Computed values

With PBEsol (partly with r2SCAN force constants) + T-matrix and Boltzmann transport, we obtain for Rh on In's site in bixbyite In2O3 [Ia-3] (S6-symmetric In site, neutral, 1e20 defects/cm³) (remark: the same calculation in r2SCAN missed its lab check) a lattice thermal conductivity at 300 K with defect scattering from the mass difference only of 12.8 W/(m K) and a lattice thermal conductivity κL at 300 K including only the force-constant perturbation of the defect of 12.3 W/(m K).
With HSE06 (partly with r2SCAN force constants) + T-matrix and Boltzmann transport, we obtain for the Au_{Al} defect in sapphire (Al2O3) (charge -2, Au relaxed off the site, no free-carrier scattering, averaged over directions) (remark: the same calculation in r2SCAN missed its lab check on dopants that give free carriers; the defect's scattering is probably a little low) a κ_lat(300 K) at a defect concentration of 1×10¹⁷ cm⁻³ of 37.3 W/(m K), a κL at 300 K with 1 × 10¹⁸ defects/cm³ of 36.8 W/(m K), a κph (T = 300 K, n_def = 1 × 10¹⁹ cm⁻³) of 33.9 W/(m K), a 300 K lattice thermal conductivity at a defect density of 1E20 cm-3 of 23.4 W/(m K) and a 300 K lattice thermal conductivity at a defect density of 1E21 cm-3 of 8.51 W/(m K).
With PBEsol (partly with r2SCAN force constants) + T-matrix and Boltzmann transport, we obtain for the Zn_{Sn} defect in cassiterite (SnO2) (charge -2, no free-carrier scattering, 1e20 defects/cm³, averaged over directions) (remark: the same calculation in r2SCAN missed its lab check on dopants that give free carriers; the defect's scattering is probably a little low; the change in the bonds probably reaches beyond the atoms calculated) a 300 K lattice thermal conductivity with phonon MFPs boundary-limited to 20 nm of 9.65 W/(m K), a 300 K lattice thermal conductivity with phonon MFPs boundary-limited to 100 nm of 17.3 W/(m K) and a 300 K lattice thermal conductivity with phonon MFPs boundary-limited to 1000 nm of 26.2 W/(m K).
With r2SCAN + T-matrix and Boltzmann transport, we obtain for the S_{P} defect in GaP (gallium phosphide) (charge +1, no free-carrier scattering, 1e20 defects/cm³) (remark: this method missed its lab check on dopants that give free carriers; the defect's scattering is probably a little low) a lattice thermal conductivity κL at 300 K including only the force-constant perturbation of the defect of 81.1 W/(m K).
Calculations on La on Si's site in beta-Si3N4 [P63/m] (charge -1, La relaxed off the site, like an interstitial beside a vacancy, no free-carrier scattering, 1e20 defects/cm³, averaged over directions) with r2SCAN + T-matrix and Boltzmann transport (remark: this method missed its lab check on dopants that give free carriers; the defect's scattering is probably a little low; this method makes the pure crystal's conductivity far too high) yield a 300 K lattice thermal conductivity with phonon MFPs boundary-limited to 20 nm of 14.9 W/(m K), a 300 K lattice thermal conductivity with phonon MFPs boundary-limited to 100 nm of 25.2 W/(m K) and a 300 K lattice thermal conductivity with phonon MFPs boundary-limited to 1000 nm of 36.6 W/(m K).
With PBEsol (partly with r2SCAN force constants) + T-matrix and Boltzmann transport, we obtain for Si on N's site in wurtzite AlN [P63mc] (charge -1, no free-carrier scattering, 1e20 defects/cm³, averaged over directions) (remark: the same calculation in r2SCAN missed its lab check on dopants that give free carriers; the defect's scattering is probably a little low; the change in the bonds probably reaches beyond the atoms calculated) a lattice thermal conductivity κL at 300 K including only the force-constant perturbation of the defect of 130 W/(m K).
Calculations on the H_{i} defect in MgO (magnesium oxide) (charge +1, no free-carrier scattering, 1e20 defects/cm³) with PBEsol (partly with r2SCAN force constants) + T-matrix and Boltzmann transport (remark: the same calculation in r2SCAN missed its lab check on dopants that give free carriers; the defect's scattering is probably a little low) yield a κL (300 K, massless defect, IFC perturbation only) of 42.6 W/(m K).
Calculations on Au on Ga's site in β-Ga2O3 [C2/m] (octahedral Ga site, charge +2, no free-carrier scattering, 1e20 defects/cm³, averaged over directions) with HSE06 (partly with r2SCAN force constants) + T-matrix and Boltzmann transport (remark: the same calculation in r2SCAN missed its lab check on dopants that give free carriers; the defect's scattering is probably a little low) yield a 300 K lattice thermal conductivity with phonon MFPs boundary-limited to 20 nm of 5.06 W/(m K), a 300 K lattice thermal conductivity with phonon MFPs boundary-limited to 100 nm of 7.80 W/(m K) and a 300 K lattice thermal conductivity with phonon MFPs boundary-limited to 1000 nm of 11.5 W/(m K).
Calculations on the Mg_{In} defect in rhombohedral ZnInGaO4 (zinc indium gallium oxide) [R3m, no. 160] (ordered model, charge +1, no free-carrier scattering, 1e20 defects/cm³, averaged over directions) with r2SCAN + T-matrix and Boltzmann transport (remark: this method missed its lab check on dopants that give free carriers; the defect's scattering is probably a little low; the real, disordered material conducts heat much less well) yield a 300 K lattice thermal conductivity with phonon MFPs boundary-limited to 20 nm of 4.73 W/(m K), a 300 K lattice thermal conductivity with phonon MFPs boundary-limited to 100 nm of 7.67 W/(m K) and a 300 K lattice thermal conductivity with phonon MFPs boundary-limited to 1000 nm of 12.6 W/(m K).
Calculations on Co on B's site in zinc-blende BP [F-43m] (charge +1, 1 unpaired electron, no free-carrier scattering) with r2SCAN + T-matrix and Boltzmann transport (remark: this method missed its lab check on dopants that give free carriers; leaves out scattering by the defect's spin or reorientation; rough, as its spin state depends on the k-points) yield a κ_lat(300 K) at a defect concentration of 1×10¹⁷ cm⁻³ of 462 W/(m K), a κL at 300 K with 1 × 10¹⁸ defects/cm³ of 407 W/(m K), a κph (T = 300 K, n_def = 1 × 10¹⁹ cm⁻³) of 259 W/(m K) and a 300 K lattice thermal conductivity at a defect density of 1E20 cm-3 of 99.6 W/(m K).
With r2SCAN + T-matrix and Boltzmann transport, we obtain for V_Zn in ZnO (zinc oxide) (charge -2, no free-carrier scattering, 1e20 defects/cm³) (remark: this method missed its lab check on dopants that give free carriers; the defect's scattering is probably a little low; a lower structure may have been missed; this charge state may not be the stable one; rough, as an atom is too loosely held to be harmonic) a κL (⊥ c, 300 K) of 21.3 W/(m K) and a lattice contribution to the thermal conductivity in the c direction at 300 K of 25.0 W/(m K).
Calculations on the Fe_{i} defect in cubic C [Fd-3m, no. 227] (charge +1, 1 unpaired electron, no free-carrier scattering, 1e20 defects/cm³) with HSE06 (partly with r2SCAN force constants) + T-matrix and Boltzmann transport (remark: the same calculation in r2SCAN missed its lab check on dopants that give free carriers; leaves out scattering by the defect's spin or reorientation; from a small supercell, whose images affect the defect strongly) yield a 300 K lattice thermal conductivity with phonon MFPs boundary-limited to 20 nm of 55.0 W/(m K), a 300 K lattice thermal conductivity with phonon MFPs boundary-limited to 100 nm of 119 W/(m K) and a 300 K lattice thermal conductivity with phonon MFPs boundary-limited to 1000 nm of 182 W/(m K).
With HSE06 (partly with r2SCAN force constants) + T-matrix and Boltzmann transport, we obtain for the Ga_{C} defect in 4H-SiC (4H polytype, hexagonal (h) C site, charge -1, no free-carrier scattering, 1e20 defects/cm³, averaged over directions) (remark: the same calculation in r2SCAN missed its lab check on dopants that give free carriers; the defect's scattering is probably a little low) a 300 K lattice thermal conductivity with phonon MFPs boundary-limited to 20 nm of 24.3 W/(m K), a 300 K lattice thermal conductivity with phonon MFPs boundary-limited to 100 nm of 49.9 W/(m K) and a 300 K lattice thermal conductivity with phonon MFPs boundary-limited to 1000 nm of 84.8 W/(m K).
Calculations on the H_{N} defect in cubic BN [F-43m, no. 216] (charge +2, no free-carrier scattering) with HSE06 (partly with r2SCAN force constants) + T-matrix and Boltzmann transport (remark: the same calculation in r2SCAN missed its lab check on dopants that give free carriers; the defect's scattering is probably a little low; from a small supercell, whose images affect the defect strongly; rough, as a distortion around the defect is nearly unstable) yield a κ_lat(300 K) at a defect concentration of 1×10¹⁷ cm⁻³ of 902 W/(m K), a κL at 300 K with 1 × 10¹⁸ defects/cm³ of 879 W/(m K), a κph (T = 300 K, n_def = 1 × 10¹⁹ cm⁻³) of 726 W/(m K), a 300 K lattice thermal conductivity at a defect density of 1E20 cm-3 of 376 W/(m K) and a 300 K lattice thermal conductivity at a defect density of 1E21 cm-3 of 132 W/(m K).
With r2SCAN + T-matrix and Boltzmann transport, we obtain for interstitial Al in diamond cubic Si [Fd-3m] (charge +1, no free-carrier scattering, 1e20 defects/cm³) (remark: this method missed its lab check on dopants that give free carriers) a 300 K lattice thermal conductivity with phonon MFPs boundary-limited to 20 nm of 14.0 W/(m K), a 300 K lattice thermal conductivity with phonon MFPs boundary-limited to 100 nm of 29.0 W/(m K) and a 300 K lattice thermal conductivity with phonon MFPs boundary-limited to 1000 nm of 52.4 W/(m K).
Calculations on V_N in GaN (gallium nitride) (charge +3, no free-carrier scattering, 1e20 defects/cm³, averaged over directions) with r2SCAN + T-matrix and Boltzmann transport (remark: this method missed its lab check on dopants that give free carriers; the defect's scattering is probably a little low; a lower structure may have been missed; this charge state may not be the stable one) yield a 300 K lattice thermal conductivity with phonon MFPs boundary-limited to 20 nm of 14.7 W/(m K), a 300 K lattice thermal conductivity with phonon MFPs boundary-limited to 100 nm of 29.7 W/(m K) and a 300 K lattice thermal conductivity with phonon MFPs boundary-limited to 1000 nm of 52.2 W/(m K).
Calculations on Nb on Si's site in zinc-blende GeSi [F-43m] (ordered model, charge -1, 2 unpaired electrons, no free-carrier scattering, 1e20 defects/cm³) with r2SCAN + T-matrix and Boltzmann transport (remark: this method missed its lab check on dopants that give free carriers; leaves out scattering by the defect's spin or reorientation; the real, disordered material conducts heat much less well) yield a lattice thermal conductivity at 300 K with defect scattering from the mass difference only of 72.0 W/(m K) and a lattice thermal conductivity κL at 300 K including only the force-constant perturbation of the defect of 50.1 W/(m K).
With PBEsol (partly with r2SCAN force constants) + T-matrix and Boltzmann transport, we obtain for the W_{Al} defect in cubic AlP (charge +1, 2 unpaired electrons, no free-carrier scattering, 1e20 defects/cm³) (remark: the same calculation in r2SCAN missed its lab check on dopants that give free carriers; the defect's scattering is probably a little low; leaves out scattering by the defect's spin or reorientation) a lattice thermal conductivity κL at 300 K including only the force-constant perturbation of the defect of 65.8 W/(m K).
Calculations on the Se_{As} defect in GaAs (gallium arsenide) (charge +1, no free-carrier scattering, 1e20 defects/cm³) with PBEsol (partly with r2SCAN force constants) + T-matrix and Boltzmann transport (remark: the same calculation in r2SCAN missed its lab check on dopants that give free carriers; the defect's scattering is probably a little low) yield a 300 K lattice thermal conductivity with phonon MFPs boundary-limited to 20 nm of 5.77 W/(m K), a 300 K lattice thermal conductivity with phonon MFPs boundary-limited to 100 nm of 12.5 W/(m K) and a 300 K lattice thermal conductivity with phonon MFPs boundary-limited to 1000 nm of 23.3 W/(m K).
Calculations on the Sb_{In} defect in InP (indium phosphide) (neutral, 1e20 defects/cm³) with PBEsol (partly with r2SCAN force constants) + T-matrix and Boltzmann transport (remark: the same calculation in r2SCAN missed its lab check; from a small supercell, whose images affect the defect strongly; the force constants are rough) yield a 300 K lattice thermal conductivity with phonon MFPs boundary-limited to 20 nm of 3.36 W/(m K), a 300 K lattice thermal conductivity with phonon MFPs boundary-limited to 100 nm of 6.40 W/(m K) and a 300 K lattice thermal conductivity with phonon MFPs boundary-limited to 1000 nm of 10.1 W/(m K).
With PBEsol (partly with r2SCAN force constants) + Boltzmann transport (3- and 4-phonon scattering), we obtain for zinc-blende CdTe [F-43m] (remark: well above measurements, though those samples conduct poorly) an isotopically pure lattice thermal conductivity at 300 K of 6.31 W/(m K).
With HSE06 (partly with r2SCAN force constants) + T-matrix and Boltzmann transport, we obtain for the H_{i} defect in monoclinic HfO2 (charge -1, no free-carrier scattering, 1e20 defects/cm³, averaged over directions) (remark: the same calculation in r2SCAN missed its lab check on dopants that give free carriers; the defect's scattering is probably a little low; the host's anharmonic force constants fit less well than usual) a 300 K lattice thermal conductivity with phonon MFPs boundary-limited to 20 nm of 4.89 W/(m K), a 300 K lattice thermal conductivity with phonon MFPs boundary-limited to 100 nm of 7.33 W/(m K) and a 300 K lattice thermal conductivity with phonon MFPs boundary-limited to 1000 nm of 10.1 W/(m K).
Calculations on interstitial Zn in cubic BAs [F-43m] (charge +2, no free-carrier scattering) with PBEsol (partly with r2SCAN force constants) + T-matrix and Boltzmann transport (remark: the same calculation in r2SCAN missed its lab check on dopants that give free carriers) yield a κ_lat(300 K) at a defect concentration of 1×10¹⁷ cm⁻³ of 1220 W/(m K), a κL at 300 K with 1 × 10¹⁸ defects/cm³ of 1000 W/(m K), a κph (T = 300 K, n_def = 1 × 10¹⁹ cm⁻³) of 433 W/(m K), a 300 K lattice thermal conductivity at a defect density of 1E20 cm-3 of 130 W/(m K) and a 300 K lattice thermal conductivity at a defect density of 1E21 cm-3 of 52.5 W/(m K).